Q: What does PBEsol ΔSCF on r²SCAN+rVV10 geometries give for a Cl atom (bonded to 3 Ru of the surface; one of 3 alike) of the adsorbed product of the step TiCl2* → TiCl* + Cl* (earlier: TiCl4 dissociates at its bond to Cl, then the fragment gives Cl to the face) on bare Ru(0001) slab (surface concentration Γ = 0.99 nm⁻²) (remark: not checked against measurements; the product may have lower forms)?
A: The core-level Cl 2p3/2 binding-energy shift (relative to Cl bonded to Ti in gaseous TiCl4, after adding the adsorbate-free surface's work function) is -1.86 eV.